Simulation summary

| Crystal | Space group | Case | Theory | Computed smallest direct gap [eV] |
|---|---|---|---|---|
| monoclinic AlGa$_5$P$_6$(010) surface | No. 8 | 11.7 Å film | HSE06@PBE | 2.404 |